First-principles data

| Compound | Symmetry | System | Theory | Remark | Quadrupole coupling eQVzz/h of ⁷⁵As [MHz] |
|---|---|---|---|---|---|
| zinc-blende gallium arsenide | F4̄3m | Si-vacancy pair (SiGa–VGa), charge -1, spin 1/2, about C1 symmetry, nucleus: As with 3 Ga at 2.45 Å, with the most spin | r²SCAN on HSE06 geometries | rough, as it's sensitive to the k-mesh | 57.9 |